Simulation summary

Calculations on amorphous silicon aluminum oxide (Al/(Si+Al) = 0.17) with DFT-r2SCAN (remark: a learned potential made the glass) yield a zero-frequency dielectric constant of 4.25.
With DFT-r2SCAN, we obtain for a-InAlZnSnOx (In:Al:Zn:Sn = 35:27:20:18) (remark: a learned potential made the glass) a zero-frequency dielectric constant of 12.8.
With DFT-r2SCAN, we obtain for a-AlTaOx (Al:Ta = 65:35) (remark: a learned potential made the glass) a zero-frequency dielectric constant of 10.4.
Calculations on amorphous silicon titanium oxide (Si0.84Ti0.16O2) with DFT-r2SCAN (remark: a learned potential made the glass) yield a zero-frequency dielectric constant of 4.52.
Calculations on a-HfZrTaOx (Hf:Zr:Ta = 40:39:21) with DFT-r2SCAN (remark: a learned potential made the glass) yield a zero-frequency dielectric constant of 20.5.
With DFT-r2SCAN, we obtain for a-InZnGaSnOx (In:Zn:Ga:Sn = 38:31:24:7) (remark: a learned potential made the glass) a zero-frequency dielectric constant of 14.6.
Calculations on a-Hf-Al-O-N (cation ratio Hf:Al = 59:41, N/(N+O) = 0.09) with DFT-r2SCAN (remark: a learned potential made the glass) yield a zero-frequency dielectric constant of 15.9.
Calculations on amorphous Al71Si24Hf5 oxide with DFT-r2SCAN (remark: a learned potential made the glass) yield a zero-frequency dielectric constant of 7.30.
With DFT-r2SCAN, we obtain for a-Ge–As–Te–Se (17 at.% Ge, 31 at.% As, 23 at.% Te and 29 at.% Se) (remark: a learned potential made the glass) a zero-frequency dielectric constant of 13.9.
With DFT-r2SCAN, we obtain for amorphous B58Si24Y18 oxynitride with 43% N (remark: a learned potential made the glass) a zero-frequency dielectric constant of 7.70.
With DFT-r2SCAN, we obtain for a-TaTiPbOx (Ta:Ti:Pb = 46:31:23) (remark: a learned potential made the glass) a zero-frequency dielectric constant of 22.8.
With DFT-r2SCAN, we obtain for amorphous germanium silicon oxide (Ge0.59Si0.41O2) (remark: a learned potential made the glass) a zero-frequency dielectric constant of 4.76.
With DFT-r2SCAN, we obtain for a-HfSiTaOx (Hf:Si:Ta = 54:31:15) (remark: a learned potential made the glass) a zero-frequency dielectric constant of 11.7.
With DFT-r2SCAN, we obtain for a-Si-Y-Ca-O-N (cation ratio Si:Y:Ca = 74:15:11, N/(N+O) = 0.48) (remark: a learned potential made the glass) a zero-frequency dielectric constant of 9.44.
Calculations on a-Zr-Hf-O-N (cation ratio Zr:Hf = 58:42, N/(N+O) = 0.27) with DFT-r2SCAN (remark: a learned potential made the glass) yield a zero-frequency dielectric constant of 24.1.
With DFT-r2SCAN, we obtain for a-(Zr0.53Hf0.47)O2 (remark: a learned potential made the glass) a zero-frequency dielectric constant of 21.0.
With DFT-r2SCAN, we obtain for a-Al-Si-B-O-N (cation ratio Al:Si:B = 80:13:7, N/(N+O) = 0.5) (remark: a learned potential made the glass) a zero-frequency dielectric constant of 9.38.
Calculations on a-LaHfOx (La:Hf = 65:35) with DFT-r2SCAN (remark: a learned potential made the glass) yield a zero-frequency dielectric constant of 23.4.
With DFT-r2SCAN, we obtain for a-TiTaYZrOx (Ti:Ta:Y:Zr = 36:26:20:18) (remark: a learned potential made the glass) a zero-frequency dielectric constant of 23.7.
Calculations on a-Ge–Sb–Se (33 at.% Ge, 33 at.% Sb and 34 at.% Se) with DFT-r2SCAN (remark: a learned potential made the glass) yield a zero-frequency dielectric constant of 24.8.
With DFT-r2SCAN, we obtain for amorphous Hf69Sr16Si15 oxide (remark: a learned potential made the glass) a zero-frequency dielectric constant of 14.8.
Calculations on a-Si:H (34 at.% H, ρ = 2.132 g/cm³) with DFT-r2SCAN (remark: a learned potential made the glass) yield a zero-frequency dielectric constant of 12.7.
With DFT-r2SCAN, we obtain for a-SnAlGaZnOx (Sn:Al:Ga:Zn = 62:25:8:5) (remark: a learned potential made the glass) a zero-frequency dielectric constant of 13.0.
Calculations on amorphous Zr60Hf40 oxynitride with 22% N with DFT-r2SCAN (remark: a learned potential made the glass) yield a zero-frequency dielectric constant of 25.2.